Computed values

Formula; Symmetry; System; Functional; Remark; Result; expt.
Ca2Zr3O8; C2/m; -; r²SCAN; -; calculated band gap 4.31 eV; -
AlB2-type tantalum diboride; -; -; r²SCAN; without LO-TO splitting; highest zone-center phonon frequency 808 cm⁻¹; -
NiPt; Amm2; -; TASK; -; calculated band gap 0.00 eV; Pt0.5Ni0.5 (alloy, disordered fcc, Fm-3m): band gap 0 eV (a metal, no gap)
HgB2GeO6; R-3; (11-20) biaxial strain, ε∥ = -2.25%, ε⊥ = 0; r²SCAN; doubtful; hole mass (harmonic mean over directions) 1.709 m_e; -
Ta2NbN3; P-6; +0.75% biaxial strain in the (0001) plane; GGA-PBEsol; -; volume 11.4 Å³ per atom; -
Ba2LuWO6; P4/mmm; -2% axial strain in the [100] direction; MACE-MPA-0 (machine-learned potential); -; volume 15.0 Å³ per atom; -
La2AgAuIn4; Amm2; -; r2SCAN+rVV10+SOC; -; density of states within about 0.2 eV of the Fermi level 0.417 states/eV per atom; -
LaAlP2O6; R-3m; at 5 GPa; HSE; -; calculated band gap 4.30 eV; -
PtS (platinous sulfide); P63mc; -; RPA@r2SCAN; -; energy relative to the P42/mmc structure 583.9 meV/atom; -
Mg3Y2Lu2Co2; Pm; -; HSE; -; density of states within about 0.4 eV of the Fermi level 0.579 states/eV per atom; -
ordered Mg0.5Zn0.5S; Pmc21; -3.6% axial strain in the [010] direction; PET-OMAD-S+D3(BJ) (machine-learned potential); -; "energy relative to the unstrained cell 5.135 meV/atom; uniaxial stress, positive in tension -2.165 GPa"; -
Y3Ni4Si4; Immm; -; GGA-PBEsol; -; elastic Debye temperature 502.7 K; -